DFT results

compound	space group	case	theory	remark	result
a free-standing (101) film of 8 cation layers cut from polar orthorhombic (Pca21) Hf0.5Zr0.5O2	-	polar axis c, Hf and Zr in alternate planes, with 2 × (F⁻ added on the positive face and O replaced by F on the negative face) per 37 Å² cell	one-shot HSE06 on r2SCAN+rVV10 orbitals and geometries	not checked against measurements; it may have no barrier to the lower form; only metastable	ionization energy shift with respect to the bare film (referenced to the bulk band edge, average of both faces) 0.06 eV
Ir_Mo defect in a free-standing 2H-MoTe2 monolayer	-	-	r2SCAN+rVV10	not checked against measurements	ΔEf(q = 0) with μ_Ir from fcc Ir and μ_Mo from bcc Mo 1.69 eV
AlMe3 adsorbed on bare WC(0001), ending in W	-	coverage 1.14 per nm², reacted: split into AlC2H6 (on W) and CH3 (on W), 1 Al-C bond opened	rev-vdW-DF2	the same calculation in r2SCAN+rVV10 missed its lab check; counts from the monomer, though the vapour can be largely dimers; other products may be lower	E_ads for reactive adsorption from the gas phase (negative if exothermic) -2.89 eV
adsorbate-free Ru(0001)	-	O atom (bonded to H and C) of intact adsorbed HCOOH, θ = 0.99 nm⁻²	PBEsol ΔSCF on r2SCAN+rVV10 geometries	at best metastable, as a reacted form is lower	EB(O 1s) (EF = 0, calibrated to one experimental line) 533.14 eV
Si-for-Hf substitution in the TiN(001)/a-HfO2/TiN(001) stack (excess O: 5.2 nm⁻²)	-	3.1 Å from the electrode's outer plane at interface 1, in the amorphous HfO2, at a site bonded to 1 N + 7 O, 8.6×10¹³ per cm²	DFT (PBEsol)	one site in one model; the defect moves or rebonds away from this site; only its sign was checked against measurements	shift of the metal/oxide barrier for electrons (positive toward higher effective work function) -0.13 eV
Ir(111), with a quarter layer of O in fcc hollows (2×2)	-	reacted HCl (split into Cl (on Ir) and H (on Ir)), coverage 0.98 per nm²	r2SCAN on r2SCAN+rVV10 geometries	other products may be lower	work function with the adsorbate present 6.05 eV
layered hexagonal AlN (layers constrained to be planar) with 16.7% of the cations replaced by B atoms that fill adjacent basal planes one after another	-	Al40B8N48 cell at its equilibrium lattice parameters	HSE06 on r2SCAN+rVV10 geometries	not checked against measurements	E_VBM − E_VBM(wurtzite), aligned at the anions 0.37 eV; CBM relative to wurtzite CBM (aligned at the anions) -0.43 eV
clean copper (111) surface	-	reaction Ru(EtCp)2 → Ru(EtCp)* + EtCp* (Ru(EtCp)2 = bis(ethylcyclopentadienyl)ruthenium) at a full inhibitor layer of hexanethiol (bound by HexSH → C6H13S* + ½ H2; 6.1 per nm²), at a gas pressure of 10 Pa, in a 1.48 nm² simulation cell	transition-state theory on r2SCAN+rVV10	not checked against measurements; from a constrained structure, not a true saddle; the inhibitors move aside, over an unknown barrier; with estimated vibrations	log10 of the forward prefactor in s⁻¹ at 250 °C, with the adsorbed state as the initial state 13.9; log10 of the first-order rate constant for reaction of the adsorbed species, in s⁻¹, at 250 °C -96.4
fluorinated m-HfO2(-111) (18.3 F/nm²)	-	one impact of a neutral 15 eV Ar atom, incident along the normal, aimed at a point 0.1 Å from the highest atom, which is F, on a line that passes 0.08 Å from F 1.8 Å above the top and 0.69 Å from Hf at the top, slab at 0 K	r2SCAN molecular dynamics	not checked against measurements; one trajectory, not a mean	number of the slab's bonds left broken (between the atoms that remain, after relaxing) 5; number of new bonds in the slab (between the atoms that remain, after relaxing) 5
gaseous SnI2	-	name: tin diiodide	ωB97M-V without VV10//ωB97X-D3(BJ)	not checked against measurements	static electronic polarizability (αxx + αyy + αzz)/3 17.4 Å^3
CH3N(CH3)CH2CH(CH2)O_ads → CH3N(CH3)CH2CHCH2_ads + O_ads on aluminum-terminated theta-phase CuAl2(001)	-	-	rev-vdW-DF2	-	length of the breaking C-O bond in the transition state 1.86 Å; transition-state imaginary-mode wavenumber with immobile slab atoms, sign dropped 338 cm⁻¹; net atomic Bader charges summed over the adsorbate in the transition state -1.89 e; ΔZPE‡ (forward) -0.06 eV
(101)-oriented α-cristobalite SiO2 with a single-silanol surface concentration of 4.9 × 10¹⁴ cm⁻²	-	C atom (in a molecule with no bond to the surface; bonded to H, C and N; one of 2 alike) of intact adsorbed imidazole, θ = 0.61 nm⁻²	HSE06 ΔSCF on r2SCAN+rVV10 geometries	not checked against measurements	core-level C 1s binding-energy shift (relative to C bonded to H, C and N in gaseous imidazole, 1.37 and 1.37 Å from its heavy neighbours) -0.06 eV
amorphous InGaZnO4 (cooled at 270 K/ps)	-	Ga atom (bonded to 5 O; 2.28 Å from the defect) at interstitial H (charge -1; as a hydroxyl; nearest metals Zn at 2.1 Å, Ga at 2.3 Å, Ga at 2.5 Å, In at 2.9 Å and In at 3.2 Å)	HSE06 on r2SCAN geometries	such values missed their lab check; a learned potential made the glass; metals trap two of the electrons, and in HSE06 such forms are almost never as stable as charge +1; includes a lasting rearrangement of the glass	C_Q (e²qQ/h) of ⁷¹Ga 19.5 MHz
amorphous indium gallium zinc oxide with an atomic ratio of In:Ga:Zn = 2:2:1	-	Ga atom (bonded to 4 O at 1.83 to 1.88 Å), melt-quench model no. 5, without defects	r2SCAN with semicore states	such values missed their lab check; a learned potential made the glass	C_Q (e²qQ/h) of ⁷¹Ga 21.4 MHz
otherwise H-covered Si(001)-2×1	-	reaction SiH3CH3(g) → SiH3* + CH3* (dissociative adsorption; SiH3 goes to the Ge atom and CH3 to the Si atom) at neighbouring atoms of two dimers in one row (bare Si and bare Ge), 2.36 nm² cell	r2SCAN+rVV10	-	d(Si–Ge) at the TS (bond formed) 3.17 Å; d(C–Si) at the TS (bond formed) 1.98 Å; transition-state interatomic distance of the Si–C bond broken in the reaction 2.25 Å; lower bound on the imaginary frequency of the transition state 334 cm⁻¹
the (20-23)[1-210] symmetric tilt grain boundary in hcp Re	-	-	PBEsol + Landauer transport	the same calculation in r2SCAN missed its lab check	areal resistance 0.890 fΩ m²; average probability of electron reflection 53.7 %; Landauer G/A 0.6036 ×10¹⁵ S/m²
Σ5 (001) twist grain boundary in fluorite CoSi2	-	-	PBEsol + Landauer transport	the same calculation in r2SCAN missed its lab check on pure metals' clean boundaries; a lower structure may exist	areal resistance 1.89 fΩ m²; average probability of electron reflection 60.3 %; Landauer G/A 0.3193 ×10¹⁵ S/m²
CuCl2(001) surface	-	reaction Cu(NH3)2* + 2 Cl* → Cu vacancy + CuCl2(NH3)2(g) at a top Cu atom (originally bonded to 4 Cl), lateral cell area of 1.67 nm²	r2SCAN+rVV10	not checked against measurements; a lower magnetic state may exist; a state may be metastable	energy to desorb the etch product 1.99 eV
gas-phase reaction Hf(CH3)2Cp2 + Si(OH)(OSiH3)3 → Hf(CH3)Cp2(OH) + Si(CH3)(OSiH3)3	-	second reactant: a molecular model of a lone silanol; surface modeled: silica	PW6B95-D3(BJ)//ωB97X-D3(BJ)	not checked against measurements	activation enthalpy at 298 K relative to the separated reactants on the singlet surface 34.8 kJ/mol
lanthanum-doped ZrO2 in the polar Pca2_1 phase, La on 6.25% of cation sites with compensating V_O on 1.56% of O sites	-	(111)-oriented film at -3% biaxial strain, single Zr30La2O63 special quasirandom structure	r2SCAN+rVV10	-	density 6.201 g/cm3; effective frequency of the polar phonons 276 cm⁻¹
isolated neutral Kr–Hf atom pair	-	lowest-energy state found, with respect to the isolated atoms	scalar-relativistic ωB97M-V	not checked against measurements; lacks spin-orbit coupling, which matters here	two-body interaction energy at 3 Å separation 0.227 eV; two-body interaction energy at 3.25 Å separation 0.126 eV; two-body interaction energy at 3.5 Å separation 0.058 eV
gaseous Mo(SiH3O)2I2	-	-	ωB97M-V//ωB97X-D3(BJ)	the singlet is spin-contaminated, so the true gap may be twice this	singlet energy relative to the triplet 28.8 kJ/mol
NH3 on Al/Ni-terminated NiAl(110)	-	-	detailed balance with unit sticking on r2SCAN+rVV10//rev-vdW-DF2	the same calculation in rev-vdW-DF2 missed its lab check on binding energies	log10 k_des (s⁻¹) at 200 °C 5.6; log10 k_des (s⁻¹) at 300 °C 7.2; log10 k_des (s⁻¹) at 400 °C 8.3
AlN(10-10), with one OH on each top Al and one H on each top N, after replacing 1.1 OH per nm² by Cl	-	lateral cell area of 0.93 nm²	r2SCAN+rVV10	the starting surface has a lower form	broken back-bond count per simulation cell 0.0
clean molybdenum (110) surface	-	reaction Mo(cht)(CO)3 → Mo(cht)(CO)2* + CO* (Mo(cht)(CO)3 = tricarbonyl(cycloheptatriene)molybdenum) at a full inhibitor layer of aniline (bound by aniline → C6H6N* + ½ H2; 2.6 per nm²), at a gas pressure of 10 Pa, in a 1.54 nm² simulation cell	transition-state theory on rev-vdW-DF2//r2SCAN+rVV10	not checked against measurements; a higher saddle may lie on the way; from a constrained structure, not a true saddle; with estimated vibrations	common logarithm of the rate coefficient for the reverse process (per second) at 250 °C -1.8; decadic logarithm of the reaction probability per incident molecule at 250 °C -21.3
a free-standing (110) film of 4 cation layers cut from non-polar orthorhombic (Pbcn) ZrO2	-	indexed on a 5.0 × 5.6 × 5.2 Å cell, with 3 H2O taken up on each face per 39 Å² cell	r2SCAN+rVV10	this method missed its lab check; the Pbcn crystal isn't quite a minimum; it may have no barrier to the lower form; only metastable	surface energy σ (mean of both faces, relative to the crystal and free H2O at 0 K) -0.31 J/m^2; average adsorption energy E_ads per H2O molecule, referenced to the clean slab (negative if favourable) -1.603 eV
titanium(III) nitride (TiN)	Fm-3m	B step (close-packed, with a triangular microfacet) on the N-ended (111) surface, single-height unreconstructed steps separated by 11.2 Å terraces on (553), edge termination ranked second in stability by PBEsol at the centre of the chemical potential window, lowest coordination number 2 on N, surplus of 0.33 N atoms per period with respect to bulk and terraces, evaluated at the N site having 4 neighbours out to 2.53 Å	DFT (PBEsol)	-	displacement Δz from the ideal bulk site along the outward normal of the vicinal surface -0.19 Å; mean bond-length relaxation (d − d_bulk)/d_bulk -4.9 %
amorphous indium gallium zinc oxide with an atomic ratio of In:Ga:Zn = 4:1:1	-	O vacancy (charge +1; the missing O was bonded to 3 In and 1 Zn; nearest metals In at 2.0 Å, In at 2.3 Å, Zn at 2.4 Å, In at 2.4 Å and Zn at 3.2 Å)	hybrid DFT (HSE06)	not checked against measurements; a learned potential made the glass; it may ionize in a larger cell	energy above the average of the two neighbouring charge states (positive values indicate a form that is never stable) 0.20 eV
wurtzite GaN co-doped with Zn (12.5% of cation sites) and Hf (12.5% of cation sites)	-	0 GPa, Ga36Zn6Hf6N48 quasirandom supercell, single configuration	DFT (r2SCAN)	not checked against measurements	lattice parameter a 3.249 Å; c 5.212 Å
gaseous Rh(MeCp)2⁻	-	triplet, anion of: bis(methylcyclopentadienyl)rhodium	ωB97X-D3(BJ)	a ground state's spin is unsure	Hirshfeld atomic charge of Rh 0.28 e; Hirshfeld charge on each methylcyclopentadienyl ligand -0.64 e; Hirshfeld Nα − Nβ for the Rh atom 1.45; Hirshfeld spin population on each methylcyclopentadienyl ligand 0.28
(001)Si/Si4O5N2 structure	-	O atom (bonded to 3 Si at 1.76 to 1.79 Å; 2.5 Å from the defect's centre; 2.3 Å into the Si from the interface) at interstitial H (charge +1; 0.9 Å into the Si from the interface) in a stack	HSE06 ΔSCF	atoms' shifts narrowly missed their lab check; one small model of the interface	O 1s BE shift vs. the same atom without the defect 2.17 eV
Σ9 (114)[1-10] symmetric tilt grain boundary in bcc W	-	pulled along its normal at 0 K with the lateral lattice held, 34-site bicrystal 4.5 Å across at its narrowest with boundaries 13 Å apart, 520 eV cutoff, strain counted from the clean bicrystal's length	DFT (r2SCAN)	-	distance between the W-W neighbours that the load stretches most (at the highest stress) 4.12 Å; radius of the largest void, to the nearest nucleus (at the highest stress) 2.5 Å; largest lateral slip between neighbouring atoms (at the highest stress) 0.4 Å